{"formula": "1L-GeS/1L-HfS₂", "xc": "r²SCAN+rVV10 with HSE06 band edges", "remark": "this method failed a lab check: barrier for holes", "hole barrier from the bottom layer into the top layer [eV]": -1.23}
{"formula": "1L-W₀.₂₅Mo₀.₇₅S₂/1L-HfSe₂", "xc": "r²SCAN+rVV10 with HSE06 band edges", "remark": "this method failed a lab check: barrier for holes", "hole barrier from the bottom layer into the top layer [eV]": 0.267}
{"formula": "1L-PtSTe/1L-ZrSeS", "xc": "r²SCAN+rVV10 with HSE06 band edges", "remark": "unreliable, as it has next to no gap; this method failed a lab check: barrier for holes", "hole barrier from the bottom layer into the top layer [eV]": -1.07}
{"formula": "1L-TeO₂/1L-InSe", "xc": "r²SCAN+rVV10 with HSE06 band edges", "remark": "this method failed a lab check: barrier for holes", "hole barrier from the bottom layer into the top layer [eV]": 0.159}
{"formula": "1L-PtS₂/1L-GeH", "xc": "r²SCAN+rVV10 with HSE06 band edges", "remark": "this method failed a lab check: barrier for holes", "hole barrier from the bottom layer into the top layer [eV]": 1.79}
{"formula": "1L-SnSe₂/1L-MoS₂", "xc": "r²SCAN+rVV10 with HSE06 band edges", "remark": "this method failed a lab check: barrier for holes", "hole barrier from the bottom layer into the top layer [eV]": 0.271}
{"formula": "1L-CdCl₂/1L-In2Se3-oct", "xc": "r²SCAN+rVV10 with HSE06 band edges", "remark": "this method failed a lab check: barrier for holes", "hole barrier from the bottom layer into the top layer [eV]": 2.04}
{"formula": "1L-PtTeSe/1L-ZrSSe", "xc": "r²SCAN+rVV10 with HSE06 band edges", "remark": "this method failed a lab check: barrier for holes", "hole barrier from the bottom layer into the top layer [eV]": -0.619}
{"formula": "1L-PtSe₂/1L-PtTeSe", "xc": "r²SCAN+rVV10 with HSE06 band edges", "remark": "this method failed a lab check: barrier for holes", "hole barrier from the bottom layer into the top layer [eV]": 0.276}
{"formula": "1L-PbO/1L-InSe", "xc": "r²SCAN+rVV10 with HSE06 band edges", "remark": "this method failed a lab check: barrier for holes", "hole barrier from the bottom layer into the top layer [eV]": -0.948}
{"formula": "WSi2N4 on MoSi2N4", "xc": "r²SCAN+rVV10 with HSE06 band edges", "remark": "this method failed a lab check: barrier for holes", "hole barrier from the bottom layer into the top layer [eV]": -0.293}
{"formula": "Mo0.75W0.25Se2 on ZrS2", "xc": "r²SCAN+rVV10 with HSE06 band edges", "remark": "this method failed a lab check: barrier for holes", "hole barrier from the bottom layer into the top layer [eV]": -1.40}
{"formula": "WS2 on PtSeTe", "xc": "r²SCAN+rVV10 with HSE06 band edges", "remark": "this method failed a lab check: barrier for holes", "hole barrier from the bottom layer into the top layer [eV]": 0.954}
{"formula": "1L-LaOBr/1L-Bi₂Se₃", "xc": "r²SCAN+rVV10 with HSE06 band edges", "remark": "this method failed a lab check: barrier for holes", "hole barrier from the bottom layer into the top layer [eV]": 1.60}
{"formula": "1L-SnS/1L-PbI₂", "xc": "r²SCAN+rVV10 with HSE06 band edges", "remark": "this method failed a lab check: barrier for holes", "hole barrier from the bottom layer into the top layer [eV]": -1.71}
{"formula": "SnO on In2Se3-oct", "xc": "r²SCAN+rVV10 with HSE06 band edges", "remark": "this method failed a lab check: barrier for holes", "hole barrier from the bottom layer into the top layer [eV]": -0.556}
{"formula": "1L-CF/1L-PtTeS", "xc": "r²SCAN+rVV10 with HSE06 band edges", "remark": "this method failed a lab check: barrier for holes", "hole barrier from the bottom layer into the top layer [eV]": 2.39}
{"formula": "1L-SnSb₂Te₄/1L-MoSi₂N₄", "xc": "r²SCAN+rVV10 with HSE06 band edges", "remark": "this method failed a lab check: barrier for holes", "hole barrier from the bottom layer into the top layer [eV]": -1.04}
{"formula": "1L-AlOCl/1L-WSeTe", "xc": "r²SCAN+rVV10 with HSE06 band edges", "remark": "this method failed a lab check: barrier for holes", "hole barrier from the bottom layer into the top layer [eV]": 4.29}
{"formula": "CF on WTe2", "xc": "r²SCAN+rVV10 with HSE06 band edges", "remark": "this method failed a lab check: barrier for holes", "hole barrier from the bottom layer into the top layer [eV]": 4.20}
{"formula": "Cu2WS4 on BiOBr", "xc": "r²SCAN+rVV10 with HSE06 band edges", "remark": "this method failed a lab check: barrier for holes", "hole barrier from the bottom layer into the top layer [eV]": -1.56}
{"formula": "1L-MoSSe/1L-WTeSe", "xc": "r²SCAN+rVV10 with HSE06 band edges", "remark": "this method failed a lab check: barrier for holes", "hole barrier from the bottom layer into the top layer [eV]": 0.196}
{"formula": "1L-MoSi₂N₄/1L-Cu₂WS₄", "xc": "r²SCAN+rVV10 with HSE06 band edges", "remark": "this method failed a lab check: barrier for holes", "hole barrier from the bottom layer into the top layer [eV]": -0.398}
{"formula": "1L-CdBr₂/1L-HfSSe", "xc": "r²SCAN+rVV10 with HSE06 band edges", "remark": "this method failed a lab check: barrier for holes", "hole barrier from the bottom layer into the top layer [eV]": 1.70}
{"formula": "1L-SnS/1L-PdSe₂", "xc": "r²SCAN+rVV10 with HSE06 band edges", "remark": "this method failed a lab check: barrier for holes", "hole barrier from the bottom layer into the top layer [eV]": -0.681}
{"formula": "ZrNCl on TiNBr", "xc": "r²SCAN+rVV10 with HSE06 band edges", "remark": "this method failed a lab check: barrier for holes", "hole barrier from the bottom layer into the top layer [eV]": 0.453}
{"formula": "1L-phosphorene/1L-SnSe", "xc": "r²SCAN+rVV10 with HSE06 band edges", "remark": "this method failed a lab check: barrier for holes", "hole barrier from the bottom layer into the top layer [eV]": 0.618}
{"formula": "1L-MoSeS/1L-Cu₂WS₄", "xc": "r²SCAN+rVV10 with HSE06 band edges", "remark": "this method failed a lab check: barrier for holes", "hole barrier from the bottom layer into the top layer [eV]": -0.0488}
{"formula": "MgI2 on MoTe2", "xc": "r²SCAN+rVV10 with HSE06 band edges", "remark": "this method failed a lab check: barrier for holes", "hole barrier from the bottom layer into the top layer [eV]": 1.72}
{"formula": "1L-LaOI/1L-BiBrTe", "xc": "r²SCAN+rVV10 with HSE06 band edges", "remark": "this method failed a lab check: barrier for holes", "hole barrier from the bottom layer into the top layer [eV]": 1.09}
{"formula": "1L-WSi₂N₄/1L-CdI₂", "xc": "r²SCAN+rVV10 with HSE06 band edges", "remark": "this method failed a lab check: barrier for holes", "hole barrier from the bottom layer into the top layer [eV]": -0.965}
{"formula": "ZrNCl on ZrSe2", "xc": "r²SCAN+rVV10 with HSE06 band edges", "remark": "this method failed a lab check: barrier for holes", "hole barrier from the bottom layer into the top layer [eV]": 1.39}